Calculated properties

Ti2IrB2 (P4/mbm)
functional: SevenNet-0 (machine-learned potential)
remark: doubtful: it relaxed to a cell whose proportions differ from the given one's by over 8%
lowest optical phonon frequency at Γ (imaginary shown as negative): 107.5 cm⁻¹

BeZnTe2 (I-42d)
functional: DFT-PBEsol
lowest optical phonon frequency at Γ (imaginary shown as negative): 65.51 cm⁻¹
⟨ε∞⟩: 8.253
lattice thermal conductivity (κxx + κyy + κzz)/3 at 300 K: 16.85 W/(m K)
κ_lat ⊥ c at 300 K: 17.15 W/(m K)
c-axis κ_lat at 300 K: 16.25 W/(m K)
average lattice thermal conductivity of the isotopically pure crystal at 300 K: 17.77 W/(m K)

Pb2SnMgSe4 (Pm)
functional: DFT-r2SCAN
lowest optical phonon frequency at Γ (imaginary shown as negative): 18.80 cm⁻¹
⟨ε∞⟩: 8.024
n∞ (orientational average): 2.833

AlBP2 (P-4m2), 12 GPa
functional: PET-MAD-S 1.6 (machine-learned potential)
lowest optical phonon frequency at Γ (imaginary shown as negative): 185.5 cm⁻¹

YSc2AlN4 (Pmmm)
functional: DFT-PBEsol
lowest optical phonon frequency at Γ (imaginary shown as negative): -155.9 cm⁻¹

CoPdNi2 (P4/mmm)
functional: DFT-HSE06
remark: doubtful: it relaxed to a cell whose proportions differ from the given one's by over 8%
lowest optical phonon frequency at Γ (imaginary shown as negative): 141.6 cm⁻¹

Na2CdSnSe4 (I-4)
functional: DFT-r2SCAN
lowest optical phonon frequency at Γ (imaginary shown as negative): 46.03 cm⁻¹
⟨ε∞⟩: 4.807
n∞ (orientational average): 2.192

PtCu2Al (F-43m)
functional: MACE-MPA-0 (machine-learned potential)
lowest optical phonon frequency at Γ (imaginary shown as negative): 113.1 cm⁻¹